Hg<sub>2</sub>Zn<sub>2</sub>S<sub>3</sub>Se [P3m1, #156] by Stillinger-Weber (force field) → shear modulus (VRH average) 26.68 GPa, Young's modulus E in the Hill approximation 71.75 GPa, elastic modulus C<sub>11</sub> 112.3 GPa, elastic modulus C<sub>12</sub> 59.15 GPa, elastic modulus C<sub>13</sub> 56.79 GPa, elastic modulus C<sub>33</sub> 124.6 GPa
Ga6P2AsSb3 [P3m1] by DFT-PBEsol (remark: doubtful) → shear modulus (VRH average) 37.22 GPa, Young's modulus E in the Hill approximation 92.99 GPa, elastic modulus C<sub>11</sub> 116.4 GPa, elastic modulus C<sub>12</sub> 36.21 GPa, elastic modulus C<sub>13</sub> 30.32 GPa, elastic modulus C<sub>33</sub> 129.4 GPa
Cd<sub>2</sub>Pt<sub>2</sub>FeCr [R3m] by PET-OMat-S (machine-learned potential) (remark: not the ground state) → shear modulus (VRH average) 7.22 GPa, Young's modulus E in the Hill approximation 21.11 GPa, elastic modulus C<sub>11</sub> 122.2 GPa, elastic modulus C<sub>12</sub> 97.15 GPa, elastic modulus C<sub>13</sub> 96.69 GPa, elastic modulus C<sub>33</sub> 89.62 GPa
Ga<sub>2</sub>AlPAs<sub>2</sub> [Imm2, #44] by PET-OMat-S (machine-learned potential) → shear modulus (VRH average) 41.25 GPa, Young's modulus E in the Hill approximation 102.6 GPa, ν<sub>H</sub> 0.244, H<sub>V</sub> (empirical estimate) 6.229 GPa, polycrystalline longitudinal sound velocity 5.366 km s⁻¹, transverse wave speed c<sub>T</sub> in a polycrystalline solid 3.123 km s⁻¹
WMoGe<sub>2</sub>Si<sub>2</sub> [P4/mmm, #123] by MACE-MPA-0 (machine-learned potential) → shear modulus (VRH average) 153.3 GPa, Young's modulus E in the Hill approximation 367.1 GPa, elastic modulus C<sub>11</sub> 409.0 GPa, elastic modulus C<sub>12</sub> 122.7 GPa, elastic modulus C<sub>13</sub> 89.69 GPa, elastic modulus C<sub>33</sub> 396.9 GPa
Cu<sub>2</sub>CdGeTe<sub>4</sub> [I-4, #82] by PET-OMAD-S (machine-learned potential) → shear modulus (VRH average) 18.29 GPa, Young's modulus E in the Hill approximation 49.01 GPa, elastic modulus C<sub>11</sub> 66.23 GPa, elastic modulus C<sub>12</sub> 43.09 GPa, elastic modulus C<sub>13</sub> 43.69 GPa, elastic modulus C<sub>33</sub> 65.75 GPa
InAlPSb [Pmm2, #25], lattice parameters set to InGaPSb values by PET-MAD-S 1.6 (machine-learned potential) → shear modulus (VRH average) 28.02 GPa, Young's modulus E in the Hill approximation 72.50 GPa, ν<sub>H</sub> 0.294, polycrystalline longitudinal sound velocity 4.613 km s⁻¹, transverse wave speed c<sub>T</sub> in a polycrystalline solid 2.493 km s⁻¹, Debye temperature from elastic wave velocities 275.7 K
Sr<sub>3</sub>PBi [Pm-3m, #221] by DFT-PBEsol → shear modulus (VRH average) 23.16 GPa, Young's modulus E in the Hill approximation 56.34 GPa, elastic modulus C<sub>11</sub> 87.52 GPa, elastic modulus C<sub>12</sub> 5.94 GPa, elastic modulus C<sub>44</sub> 15.55 GPa, ν<sub>H</sub> 0.217